Relaxed structures from a DFT study of N on O's site near the interface of SiO2 on Si3N4

They can include metastable forms and reference structures, such as a clean host or a free molecule. Learned potentials proposed many of the starting structures, and made any amorphous part.

A periodic cell (H11N82O74Si97, charge +1), relaxed in r2SCAN:
264
Lattice="11.3 0 0 0 11.3 0 0.0291 0.0511 25.4063" pbc="T T T"
O 6.239 10.138 0.111
Si 6.838 8.635 0.241
O 9.023 5.904 0.333
Si 3.21 9.72 0.3
O 10.465 10.632 0.307
N 1.682 6.52 0.364
N 10.668 7.919 0.441
Si 9.59 2.313 0.659
Si 1.107 2.063 0.948
O 11.048 3.009 0.876
N 4.145 8.333 0.855
N 1.653 9.305 0.865
O 5.053 5.905 0.952
Si 6.23 4.778 1.107
N 3.762 11.153 1.059
O 2.55 2.759 1.186
Si 3.563 4.023 1.239
N 8.26 3.146 1.298
Si 5.494 10.934 1.267
Si 9.988 6.637 1.412
N 6.271 1.052 1.596
N 5.11 3.522 1.66
N 9.277 0.938 1.817
N 6.621 7.993 1.841
Si 10.638 11.194 1.858
N 11.186 5.525 2.01
Si 1.486 6.181 1.999
Si 7.769 1.62 2.078
N 0.722 0.96 2.172
N 2.733 5.033 2.305
Si 5.024 8.443 2.412
N 7.155 5.302 2.462
Si 1.287 9.231 2.577
Si 5.504 2.172 2.693
Si 8.052 3.905 2.849
N 10.98 9.84 2.835
N 5.189 10.091 2.791
N 9.152 7.139 2.902
Si 3.731 11.048 2.858
Si 7.398 6.957 2.974
H 10.25 9.146 2.961
N 1.452 7.582 3.088
N 7.053 2.561 3.413
Si 10.992 4.618 3.46
H 3.619 6.925 3.508
N 2.373 10.213 3.497
N 4.251 1.319 3.567
N 0.928 3.439 3.67
N 4.401 7.523 3.723
Si 0.73 1.713 3.812
N 9.516 3.829 3.756
Si 2.419 4.276 3.828
H 9.75 1.872 4.085
N 10.491 1.281 4.427
Si 9.666 6.725 4.54
N 11.171 5.993 4.642
N 6.833 7.396 4.596
N 2.432 5.694 4.716
Si 1.342 6.936 4.745
N 1.962 1.155 4.902
N 3.454 3.547 4.971
Si 3.523 1.882 5.1
N 8.444 5.552 5.105
Si 1.898 10.725 5.103
H 7.424 2.456 5.222
Si 5.251 7.225 5.188
Si 9.043 4.023 5.481
N 0.334 10.402 5.662
Si 10.293 0.309 5.771
Si 7.798 6.843 5.934
N 9.281 7.773 5.854
N 8.085 2.702 5.968
Si 3.314 5.004 5.962
N 4.875 5.675 6.027
N 1.852 7.706 6.225
N 3.086 10.142 6.221
N 8.928 10.679 6.265
H 10.841 5.035 6.412
H 5.565 10.686 6.382
N 5.073 8.286 6.575
N 4.187 1.539 6.662
N 10.172 4.324 6.681
Si 3.36 8.528 6.814
Si 9.304 9.083 6.9
Si 4.299 11.132 6.952
N 10.749 0.854 7.299
N 2.278 5.166 7.363
Si 5.802 5.267 7.442
N 7.014 6.55 7.405
Si 0.364 10.636 7.375
Si 7.48 2.482 7.561
N 6.074 3.54 7.643
N 7.707 9.159 7.746
Si 7.993 10.896 7.75
Si 1.828 6.79 7.755
N 6.804 0.864 7.912
Si 6.341 8.135 7.874
N 10.767 9.284 7.95
N 1.64 0.2 8.141
Si 4.684 2.548 8.086
N 0.592 3.153 8.272
Si 10.258 3.791 8.268
N 3.171 7.682 8.332
Si 0.539 1.488 8.411
N 8.936 2.706 8.516
Si 1.964 4.058 8.632
N 4.228 10.838 8.678
N 3.272 3.08 8.875
N 4.907 5.535 8.855
N 0.578 6.945 8.945
Si 5.672 0.363 9.236
N 8.886 11.165 9.192
Si 0.24 8.603 9.309
Si 2.604 10.958 9.433
Si 4.303 7.009 9.455
N 5.624 8.14 9.476
Si 9.41 1.461 9.608
N 10.224 4.848 9.612
H 5.274 4.973 9.616
N 5.107 1.854 9.703
N 1.7 9.539 9.871
N 11.097 1.263 9.973
N 1.717 4.828 10.164
H 9.38 4.814 10.166
Si 0.25 5.734 10.218
N 6.472 10.64 10.299
Si 3.576 2.289 10.418
N 2.425 0.982 10.666
Si 8.058 11.169 10.685
N 10.904 8.683 10.898
Si 5.867 9.135 10.857
N 8.438 1.572 10.998
N 3.865 6.49 11.043
H 8.796 7.046 11.053
Si 0.657 0.854 11.381
Si 2.931 5.014 11.359
Si 1.179 9.206 11.474
N 3.679 3.469 11.71
N 11.168 6.247 11.848
Si 9.973 7.538 11.78
O 7.042 8.734 11.939
N 4.463 9.177 11.917
N 8.709 10.742 12.239
Si 3.765 7.636 12.327
N 0.956 10.671 12.284
N 2.035 8.005 12.411
Si 9.085 1.157 12.508
N 10.786 1.587 12.601
O 2.232 5.402 12.787
O 5.618 4.74 12.921
Si 1.152 6.602 12.946
Si 7.439 9.931 13.013
N 6.09 11.058 13.045
Si 4.546 3.533 13.253
N 9.624 8.158 13.338
Si 4.607 10.245 13.326
H 10.194 8.975 13.539
O 3.26 11.13 13.544
O 5.429 2.242 13.596
O 8.057 1.614 13.704
N 4.656 7.045 13.759
Si 1.697 10.739 13.817
Si 6.016 5.958 13.911
O 7.464 6.749 13.898
Si 6.515 1.136 13.975
Si 0.125 1.885 14.134
O 1.238 3.047 14.153
O 0.834 6.863 14.527
Si 8.419 7.936 14.533
O 0.892 0.547 14.642
O 3.624 3.739 14.62
O 1.516 9.413 14.694
N 7.574 9.436 14.662
N 4.845 9.536 14.906
O 10.288 2.237 15.209
O 6.2 5.147 15.316
Si 4.515 7.906 15.254
Si 2.266 3.268 15.402
O 6.385 0.52 15.49
Si 1.528 8.004 15.468
Si 6.283 10.177 15.638
O 3.047 7.614 15.848
O 9.114 7.752 15.98
O 2.439 1.849 16.233
O 5.628 7.38 16.342
O 1.519 4.33 16.433
Si 6.327 5.945 16.712
Si 10.248 1.991 16.799
O 10.493 5.757 16.821
O 0.805 8.211 16.893
O 8.75 1.536 17.13
O 0.08 0.941 17.248
Si 9.297 6.759 17.238
O 6.15 9.93 17.248
O 7.818 6.072 17.344
Si 1.687 0.876 17.352
Si 0.216 4.641 17.388
O 1.959 10.551 17.486
O 10.593 3.34 17.594
O 5.467 5.088 17.741
Si 1.193 9.238 18.099
Si 7.975 1.75 18.52
O 4.677 2.777 18.457
O 7.288 3.218 18.591
Si 5.819 10.745 18.611
O 6.829 0.672 18.699
O 2.243 1.558 18.719
Si 5.82 3.889 18.748
O 9.672 7.468 18.667
O 11.066 9.69 18.733
O 4.362 0.137 18.758
O 0.637 5.108 18.872
Si 3.8 1.607 19.149
O 2.056 8.385 19.218
Si 9.964 8.814 19.54
O 9.063 1.429 19.671
O 8.536 9.522 19.792
O 6.004 9.812 19.933
O 5.794 4.63 20.184
O 3.82 6.524 20.17
Si 0.703 4.949 20.47
Si 2.491 7.426 20.463
O 3.83 2.016 20.717
O 1.749 3.748 20.766
Si 7.336 9.813 20.856
O 1.312 6.392 20.96
Si 4.823 5.579 21.052
O 10.602 8.725 21.05
Si 8.937 0.963 21.212
O 10.584 4.561 21.227
Si 3.072 3.194 21.512
O 7.642 11.297 21.485
O 10.218 0.057 21.624
O 2.898 8.375 21.74
O 3.957 4.49 21.888
O 8.853 2.409 21.963
O 5.712 6.522 22.005
O 7.202 8.706 22.039
Si 10.827 9.946 22.119
Si 9.954 3.539 22.361
O 1.117 10.223 22.36
O 11.192 2.6 22.808
O 2.618 2.493 22.888
Si 6.751 7.386 22.879
Si 2.191 9.171 22.943
O 8.061 6.499 23.259
O 10.151 9.444 23.498
Si 1.237 2.767 23.628
O 9.311 4.322 23.639
O 1.318 8.066 23.789
O 1.195 4.433 23.966
N 3.78 6.042 24.148
O 3.223 9.777 24.053
Si 8.338 5.375 24.401
N 6.062 7.746 24.424
Si 2.179 5.535 24.558
H 9.458 1.878 24.698
O 1.23 1.661 24.809
O 3.516 4.596 24.998
O 6.919 4.801 25
Si 9.915 9.312 25.082
Si 4.731 7.097 25.264
O 8.393 8.917 25.301
Si 1.01 8.058 25.388

A periodic cell (H11N82O74Si97, charge +1), relaxed in r2SCAN:
264
Lattice="11.3 0 0 0 11.3 0 0.0291 0.0511 25.4063" pbc="T T T"
O 8.434 8.871 0.013
O 6.303 10.142 0.129
Si 6.887 8.627 0.247
N 1.75 6.431 0.288
Si 3.225 9.732 0.286
O 10.556 10.592 0.307
O 9 5.898 0.371
N 10.718 7.872 0.42
Si 9.65 2.244 0.661
O 5.003 5.946 0.809
N 4.213 8.383 0.817
O 11.095 2.947 0.938
N 1.698 9.228 0.866
Si 1.162 2.006 1.041
Si 6.121 4.814 1.073
N 3.777 11.151 1.082
N 8.318 3.084 1.261
Si 3.489 3.827 1.288
Si 5.511 10.918 1.264
Si 10.015 6.625 1.392
N 6.27 1.043 1.599
O 2.562 2.541 1.651
N 5.094 3.519 1.718
N 9.276 0.856 1.816
N 6.645 7.977 1.848
Si 1.553 6.137 1.943
Si 10.64 11.121 1.867
Si 7.785 1.585 2.047
N 11.223 5.526 1.988
N 0.688 0.882 2.217
N 2.735 4.966 2.313
N 7.123 5.276 2.428
Si 5.042 8.419 2.375
Si 1.322 9.182 2.562
Si 5.529 2.163 2.709
Si 8.049 3.88 2.76
N 10.999 9.763 2.844
N 5.209 10.063 2.794
Si 7.41 6.915 2.938
N 9.163 7.09 2.911
H 10.285 9.044 2.916
Si 3.759 11.028 2.872
N 1.504 7.536 3.061
N 7.095 2.542 3.392
Si 10.997 4.616 3.432
H 3.661 6.868 3.463
N 2.393 10.18 3.501
N 4.315 1.269 3.623
N 0.895 3.431 3.731
N 9.496 3.864 3.711
N 4.426 7.483 3.696
Si 0.72 1.699 3.819
Si 2.407 4.243 3.828
H 9.704 1.751 3.995
N 10.475 1.296 4.452
Si 9.688 6.727 4.546
N 11.186 5.992 4.633
N 6.856 7.308 4.599
N 2.444 5.666 4.721
Si 1.368 6.915 4.71
N 1.964 1.14 4.9
N 3.447 3.518 4.984
Si 3.536 1.855 5.098
Si 1.901 10.711 5.083
H 7.41 2.433 5.193
N 8.509 5.541 5.205
Si 5.255 7.171 5.162
Si 9.052 3.956 5.422
N 0.336 10.4 5.663
Si 10.29 0.302 5.769
N 8.062 2.681 5.949
N 9.283 7.787 5.855
Si 3.314 4.972 5.957
N 4.877 5.651 6.035
Si 7.818 6.841 5.966
N 1.862 7.697 6.202
N 3.084 10.139 6.228
H 10.928 4.901 6.31
N 8.926 10.684 6.278
H 5.56 10.65 6.423
N 10.232 4.223 6.608
N 5.077 8.249 6.556
N 4.188 1.526 6.679
Si 3.357 8.522 6.785
Si 9.31 9.091 6.906
Si 4.29 11.125 6.97
N 10.756 0.856 7.293
N 2.277 5.164 7.364
N 7.015 6.547 7.426
Si 0.378 10.637 7.368
Si 7.468 2.477 7.546
Si 5.802 5.26 7.454
N 6.068 3.535 7.65
Si 1.828 6.793 7.733
N 7.709 9.158 7.753
Si 7.989 10.897 7.758
N 6.802 0.863 7.92
Si 6.346 8.13 7.883
N 10.771 9.295 7.953
N 1.642 0.205 8.15
Si 4.675 2.541 8.09
Si 10.246 3.796 8.242
N 0.58 3.162 8.274
N 3.177 7.685 8.316
Si 0.536 1.486 8.411
N 8.927 2.717 8.5
Si 1.966 4.069 8.637
N 4.223 10.836 8.696
N 3.263 3.08 8.879
N 4.902 5.537 8.861
N 0.589 6.955 8.934
Si 5.667 0.366 9.245
N 8.889 11.177 9.196
Si 0.245 8.609 9.307
Si 2.605 10.965 9.444
Si 4.3 7.013 9.457
N 5.62 8.145 9.477
Si 9.401 1.48 9.607
N 10.21 4.881 9.56
H 5.257 4.972 9.625
N 5.099 1.857 9.71
N 1.705 9.54 9.87
N 11.093 1.284 9.97
H 9.354 4.87 10.098
N 1.701 4.827 10.164
Si 0.243 5.748 10.203
N 6.478 10.642 10.296
Si 3.572 2.297 10.428
N 2.416 0.993 10.671
Si 8.058 11.181 10.692
N 10.902 8.69 10.891
Si 5.866 9.142 10.863
N 8.435 1.587 10.995
N 3.852 6.497 11.04
H 8.789 7.061 11.036
Si 0.65 0.868 11.39
Si 2.92 5.02 11.363
Si 1.174 9.213 11.476
N 3.67 3.479 11.714
N 11.157 6.255 11.832
Si 9.962 7.55 11.774
O 7.045 8.746 11.938
N 4.46 9.185 11.914
N 8.709 10.76 12.243
Si 3.761 7.645 12.33
N 0.949 10.681 12.278
N 2.028 8.008 12.399
Si 9.082 1.177 12.511
N 10.785 1.607 12.6
O 2.215 5.408 12.784
O 5.604 4.75 12.935
Si 1.139 6.611 12.942
Si 7.438 9.943 13.019
N 6.089 11.072 13.034
Si 4.532 3.545 13.268
N 9.611 8.167 13.328
Si 4.607 10.259 13.325
H 10.196 8.969 13.543
O 3.259 11.146 13.523
O 5.413 2.248 13.593
O 8.044 1.639 13.693
N 4.649 7.061 13.758
Si 1.7 10.755 13.812
Si 6.007 5.969 13.926
O 7.455 6.758 13.902
Si 6.507 1.149 13.972
Si 0.117 1.901 14.146
O 1.211 3.079 14.182
O 0.822 6.881 14.516
Si 8.413 7.945 14.538
O 0.899 0.564 14.631
O 3.606 3.751 14.625
O 1.524 9.421 14.671
N 7.567 9.447 14.663
N 4.841 9.556 14.903
O 10.262 2.211 15.208
O 6.184 5.167 15.335
Si 4.509 7.927 15.254
Si 2.25 3.292 15.428
O 6.384 0.533 15.482
Si 1.52 8.019 15.464
Si 6.279 10.192 15.65
O 3.04 7.625 15.838
O 9.126 7.772 15.972
O 2.421 1.868 16.242
O 5.635 7.413 16.33
O 1.525 4.363 16.459
Si 6.328 5.98 16.726
Si 10.235 2.004 16.809
O 10.502 5.788 16.829
O 0.791 8.244 16.875
O 8.734 1.573 17.151
Si 9.307 6.791 17.245
O 0.073 0.96 17.259
O 7.825 6.107 17.336
O 6.148 9.957 17.255
Si 1.68 0.895 17.373
Si 0.213 4.668 17.415
O 1.962 10.572 17.476
O 10.588 3.365 17.572
O 5.461 5.16 17.772
Si 1.203 9.253 18.095
O 4.663 2.806 18.357
Si 7.955 1.803 18.54
O 7.256 3.266 18.595
Si 5.821 10.775 18.625
O 6.822 0.709 18.702
O 2.247 1.578 18.734
Si 5.778 3.921 18.747
O 9.674 7.507 18.667
O 11.083 9.715 18.731
O 4.365 0.168 18.754
O 0.599 5.117 18.905
Si 3.817 1.652 19.122
O 2.074 8.378 19.174
Si 9.977 8.851 19.546
O 9.036 1.505 19.697
O 8.552 9.574 19.772
O 6.02 9.84 19.94
O 5.694 4.606 20.203
O 3.816 6.561 20.244
Si 0.732 4.976 20.509
Si 2.482 7.476 20.482
O 3.93 2.121 20.665
O 1.835 3.813 20.732
Si 7.361 9.838 20.855
O 1.296 6.446 20.953
Si 4.809 5.604 21.117
O 10.611 8.76 21.053
Si 8.942 0.998 21.23
O 10.647 4.536 21.296
Si 3.122 3.229 21.516
O 7.648 11.323 21.492
O 10.221 0.082 21.594
O 2.846 8.511 21.682
O 8.914 2.417 22.024
O 3.967 4.532 22.015
O 5.779 6.511 22.02
O 7.266 8.698 22.007
Si 10.827 9.984 22.127
Si 10.025 3.53 22.448
O 1.098 10.31 22.381
O 2.637 2.408 22.799
Si 6.819 7.393 22.879
Si 2.17 9.231 22.945
O 11.245 2.61 22.966
O 8.107 6.475 23.27
O 10.085 9.488 23.482
Si 1.366 2.859 23.652
O 9.343 4.305 23.712
O 1.394 4.531 23.761
O 1.207 8.199 23.761
N 3.561 6.667 23.961
O 3.205 9.847 24.052
Si 8.337 5.352 24.428
N 6.151 7.773 24.414
Si 2.525 5.45 24.498
H 9.567 1.788 24.705
O 1.471 1.81 24.892
O 6.921 4.765 25.019
O 3.369 4.213 25.147
Si 4.701 7.172 25.11
Si 9.968 9.286 25.07
Si 1.062 7.984 25.339

A periodic cell (H11N82O74Si97, charge +1), relaxed in r2SCAN:
264
Lattice="11.3 0 0 0 11.3 0 0.0291 0.0511 25.4063" pbc="T T T"
N 1.929 6.612 0.149
O 6.318 10.115 0.154
O 9.005 5.902 0.344
Si 6.825 8.576 0.261
Si 3.219 9.774 0.328
O 10.397 10.539 0.342
N 10.72 7.861 0.378
Si 9.651 2.227 0.665
O 11.135 2.892 0.819
N 1.646 9.364 0.83
O 5.002 5.899 0.913
N 4.14 8.403 0.95
Si 1.155 1.902 0.99
Si 6.153 4.785 1.147
N 3.826 11.164 1.099
Si 3.583 3.737 1.152
N 8.347 3.102 1.273
Si 5.555 10.919 1.301
O 2.595 2.483 1.4
Si 10.05 6.607 1.37
N 6.318 1.042 1.618
N 9.307 0.88 1.849
N 5.137 3.488 1.759
Si 1.656 6.132 1.787
N 0.01 5.526 1.874
N 6.641 7.96 1.86
Si 10.626 11.088 1.892
Si 7.819 1.602 2.077
N 2.777 4.894 2.127
N 0.697 0.847 2.211
N 7.165 5.274 2.451
Si 5.071 8.46 2.458
Si 1.344 9.192 2.542
Si 5.574 2.148 2.75
Si 8.11 3.893 2.795
N 5.266 10.097 2.835
N 9.207 7.085 2.875
H 10.311 9.007 2.946
N 11.013 9.735 2.856
Si 3.796 11.03 2.896
Si 7.446 6.916 2.966
N 1.572 7.526 2.959
N 7.141 2.549 3.413
Si 11.077 4.626 3.354
H 3.652 6.949 3.526
N 2.42 10.176 3.493
N 4.335 1.272 3.625
N 0.973 3.416 3.616
N 9.587 3.86 3.684
Si 2.489 4.23 3.709
N 4.447 7.527 3.748
Si 0.748 1.696 3.808
H 9.746 1.801 4.04
N 10.513 1.301 4.454
Si 9.731 6.699 4.521
N 2.517 5.659 4.59
N 11.246 5.987 4.555
Si 1.428 6.904 4.623
N 6.889 7.358 4.591
N 1.992 1.137 4.885
N 3.493 3.519 4.913
Si 3.554 1.863 5.098
N 8.521 5.532 5.105
Si 1.927 10.705 5.087
H 7.47 2.471 5.197
Si 5.309 7.198 5.187
Si 9.128 3.997 5.424
N 0.364 10.401 5.662
Si 10.323 0.306 5.777
N 9.339 7.755 5.84
N 8.131 2.71 5.946
Si 3.344 4.978 5.885
Si 7.86 6.814 5.928
N 4.904 5.652 6.01
N 1.926 7.663 6.135
N 3.114 10.132 6.219
H 11.013 4.895 6.332
N 8.962 10.669 6.261
H 5.585 10.681 6.399
N 10.285 4.248 6.611
N 5.123 8.27 6.565
N 4.201 1.536 6.675
Si 3.404 8.508 6.768
Si 9.348 9.07 6.883
Si 4.314 11.127 6.96
N 10.781 0.845 7.308
N 2.298 5.145 7.296
Si 5.827 5.254 7.428
N 7.051 6.53 7.392
Si 0.402 10.631 7.37
Si 7.52 2.48 7.534
N 6.109 3.53 7.636
Si 1.856 6.777 7.687
N 7.75 9.14 7.739
Si 8.025 10.881 7.742
N 6.842 0.859 7.907
Si 6.38 8.119 7.86
N 10.808 9.279 7.942
N 1.675 0.192 8.147
Si 4.719 2.543 8.084
Si 10.31 3.777 8.222
N 0.642 3.139 8.275
N 3.191 7.67 8.291
Si 0.576 1.479 8.415
N 8.976 2.707 8.493
Si 2.008 4.061 8.601
N 4.255 10.834 8.688
N 4.928 5.535 8.841
N 3.316 3.092 8.878
N 0.618 6.943 8.906
Si 5.705 0.359 9.231
N 8.92 11.155 9.185
Si 0.277 8.592 9.296
Si 4.319 7.01 9.433
Si 2.635 10.952 9.439
N 5.647 8.134 9.464
Si 9.437 1.458 9.587
N 10.26 4.853 9.556
H 5.304 4.982 9.604
N 5.137 1.849 9.707
N 1.73 9.532 9.878
N 11.12 1.265 9.974
N 1.755 4.842 10.132
H 9.407 4.821 10.097
Si 0.281 5.737 10.177
N 6.503 10.63 10.294
Si 3.603 2.29 10.414
N 2.448 0.985 10.671
Si 8.088 11.163 10.673
Si 5.89 9.126 10.847
N 10.923 8.671 10.887
N 8.459 1.568 10.975
N 3.891 6.496 11.038
H 8.81 7.032 11.028
Si 2.953 5.02 11.342
Si 0.672 0.864 11.381
Si 1.188 9.21 11.472
N 3.691 3.472 11.714
N 11.19 6.239 11.821
Si 9.984 7.522 11.762
O 7.057 8.726 11.943
N 4.485 9.171 11.917
N 8.721 10.749 12.243
Si 3.777 7.638 12.329
N 0.953 10.678 12.282
N 2.049 8.011 12.413
Si 9.089 1.17 12.492
N 10.79 1.601 12.609
O 2.248 5.403 12.773
Si 1.165 6.602 12.929
O 5.601 4.726 13.02
Si 7.447 9.934 13.007
N 6.097 11.061 13.037
Si 4.512 3.52 13.278
N 9.603 8.119 13.331
Si 4.614 10.25 13.315
H 10.184 8.926 13.546
O 3.263 11.13 13.531
O 5.391 2.224 13.616
O 8.041 1.647 13.667
N 4.637 7.058 13.798
Si 1.699 10.758 13.808
Si 6.514 1.145 13.958
Si 5.967 5.949 14.01
O 7.431 6.711 14.01
Si 0.091 1.895 14.158
O 1.125 3.128 14.251
O 0.841 6.87 14.513
Si 8.405 7.931 14.547
O 0.929 0.59 14.64
O 3.571 3.71 14.637
O 1.492 9.438 14.69
N 7.569 9.438 14.659
N 4.841 9.564 14.911
O 10.213 2.153 15.223
Si 4.493 7.945 15.279
Si 2.211 3.319 15.449
O 6.413 0.537 15.479
O 6.068 5.17 15.457
Si 1.506 8.026 15.457
Si 6.287 10.198 15.633
O 3.023 7.663 15.876
O 9.114 7.803 15.999
O 2.332 1.911 16.313
O 5.593 7.444 16.402
O 1.559 4.439 16.487
Si 10.18 2.043 16.824
O 10.486 5.809 16.828
Si 6.286 6.021 16.813
O 0.756 8.242 16.871
O 8.646 1.779 17.206
O 11.27 0.955 17.314
Si 9.289 6.807 17.253
O 6.142 9.985 17.253
Si 1.581 0.912 17.404
Si 0.223 4.715 17.401
O 7.812 6.117 17.354
O 1.881 10.592 17.514
O 10.643 3.387 17.558
O 5.487 5.28 17.993
Si 1.103 9.269 18.085
O 4.574 2.86 18.349
Si 7.88 1.873 18.613
Si 5.787 10.803 18.605
O 4.324 0.204 18.737
O 6.765 0.754 18.704
O 9.657 7.483 18.702
O 10.97 9.729 18.697
O 2.17 1.578 18.782
O 7.141 3.31 18.85
Si 5.654 3.953 18.873
O 0.567 5.165 18.915
Si 3.751 1.673 19.094
O 1.934 8.398 19.221
Si 9.928 8.841 19.569
O 8.974 1.488 19.729
O 8.479 9.488 19.855
O 5.954 9.867 19.927
O 3.598 6.51 20.332
O 5.312 4.478 20.395
Si 0.611 5.009 20.51
Si 2.304 7.516 20.534
O 3.878 2.17 20.656
O 1.77 3.876 20.752
Si 7.261 9.801 20.888
O 1.135 6.47 21.027
O 10.639 8.798 21.045
Si 4.582 5.625 21.233
Si 8.862 0.973 21.257
O 10.558 4.492 21.281
Si 2.936 3.121 21.518
O 7.585 11.279 21.527
O 10.172 0.101 21.601
O 2.793 8.512 21.723
O 8.791 2.401 22.039
O 7.05 8.653 22.027
Si 10.816 10.02 22.133
O 5.528 6.472 22.174
O 3.647 4.593 22.345
Si 9.912 3.507 22.447
O 1.092 10.406 22.359
O 2.471 2.195 22.715
O 11.125 2.563 22.947
Si 6.644 7.378 22.962
Si 2.148 9.327 22.961
O 7.943 6.458 23.281
O 10.062 9.516 23.467
Si 1.232 2.597 23.671
O 9.273 4.331 23.68
O 1.158 8.308 23.727
O 1.499 4.227 23.924
Si 2.969 4.89 23.976
O 3.233 9.844 24.068
Si 8.28 5.358 24.451
N 5.939 7.736 24.47
N 3.096 6.495 24.594
H 9.49 1.766 24.716
O 1.349 1.502 24.843
O 3.818 3.931 24.937
Si 9.892 9.236 25.048
O 6.883 4.761 25.051
O 8.382 8.747 25.235
Si 4.565 7.151 25.345
Si 1.055 8.097 25.31
